Calculated properties

crystal	symmetry	theory	workfunction [eV]
hexagonal Ga3Ta (10-10) surface	P6/mmm	r²SCAN	4.76